Calculated properties

r2SCAN predicts that Sc10As3Se3 (P31m) has a lattice constant a of 7.991 Å and a lattice constant c of 5.572 Å.
r2SCAN gives the (11-20) surface of Ti4TaRu3Cu2 (R3m) (4.3 Å film) a mean distance to the nearest neighbour of 2.488 Å, a distance between the film's outermost nuclei of 2.304 Å and a shortest distance between two atoms of 2.445 Å.
r2SCAN gives a (0001) thin film of Ag4Cu (about 11 Å thick ({111} on the underlying cubic axes), with Pd for the outermost Ag) a density of states within about 0.2 eV of the Fermi level of 0.469 states/eV per atom.
OFR2 predicts that a neutral Mg vacancy (next to 2 La, 8 Mg and 2 Zn) in Mg4LaZn (Pmma) (24-atom cell) has a density of states within about 0.4 eV of the Fermi level of 0.633 states/eV per atom.